{"formula": "Ca₄FeO₅", "sg": "No. 87", "case": "(100) facet, 14.7 Å thick", "xc": "PBEsol", "N(E) within ~0.2 eV of E_F [states/eV per atom]": 0.349, "spin polarization ratio near the Fermi energy [%]": -99.99, "largest atomic spin magnetic moment [Bohr magnetons]": 3.412}
{"formula": "LaZnAl", "sg": "No. 44", "case": "(100) facet, 6.9 Å thick", "xc": "WC", "N(E) within ~0.2 eV of E_F [states/eV per atom]": 0.838}